First-principles data

According to RPBE against the same mixture relaxed again, Ti2C (space group P-3m1) (compare: mixture) has a RPBE reaction energy for formation from the competing phases of 46 meV per atom. According to HSE06, Re2W4YSr2Na3O24 (space group No. 82) has a V/N of 13.9 Å³ per atom. According to r2SCAN+rVV10, CsAgThTe3 (space group Cmcm) (elements: metals) has a lowest E_f (antisite pair) of 2.44 eV. At the HSE06 with spin-orbit coupling level, Be3ZnTe4 (space group No. 186) shows a calculated band gap of 2.16 eV. At the r2SCAN level, ZnSnGeO5 (space group Pnnm) shows an E_f of -1.71 eV per atom. At the r2SCAN level, Ni2Nd2S(0001) surface (space group No. 166) shows a surface energy per unit area of 1.16 J m-2. At the r2SCAN level, minium (lead tetroxide) shows a net magnetization of 0.00 μB per atom. According to r2SCAN, Cr2B9P13 (space group P3m1) has a shear elastic modulus of 144 GPa and a Young modulus of 329 GPa.